We ran LDA on Cd$_5$S$_4$Te [R3m, #160] (remark: doubtful: it includes the strain energy of another functional's geometry) and found that its enthalpy of formation is -0.6 eV/atom.